{"formula": "MgIn4Sn4", "sg": "I4/mmm", "xc": "DFT (r2SCAN)", "minimum Mg–Sn interatomic distance [angstrom]": 3.20, "minimum In–Sn interatomic distance [angstrom]": 3.27}